DFT results

| compound | functional | remark | shortest bond from adsorbate Ir to surface Ir [Å] | shortest bond from adsorbate C to surface Ir [Å] | longest C-C bond length within the adsorbate [Å] | longest Ir-C bond length within the adsorbate [Å] |
|---|---|---|---|---|---|---|
| Ir(cyclo[CCH2CH2CHCHCH2CH2CH])(MeCp) adsorbed on Ir(211) | rev-vdW-DF2 | some starts fell apart, so it may be short-lived | 2.55 | 2.10 | 1.55 | 2.22 |